Computed values

When an ordered alloy with Bi on 1 of 16 Si sites in Si (Fd-3m) (neutral Si15Bi cell of symmetry F-43m, in tension along [111], other stresses relaxed) is calculated with RPBE, the Cauchy stress at 1% tensile strain is 1.19 GPa, the Cauchy stress at 2.5% tensile strain is 3.00 GPa, the Cauchy stress at 5% tensile strain is 6.12 GPa, the Cauchy stress at 7.5% tensile strain is 9.01 GPa, the Cauchy stress at 10% tensile strain is 11.3 GPa and the Cauchy stress at 12.5% tensile strain is 12.7 GPa.